Computed values

r2SCAN+rVV10 predicts that the reaction Ga(CH3)3(g) → Ga(CH3)2* + CH3* (dissociative adsorption; Ga(CH3)2 goes to the N atom and CH3 to the Ga atom) at two bonded surface atoms (bare Ga and bare N) on clean In0.25Ga0.75N(10-10) (1.39 nm² cell) (remark: one random arrangement of the alloy) has a length of the new Ga-N bond in the product of 1.90 Å and a length of the new C-Ga bond in the product of 1.97 Å.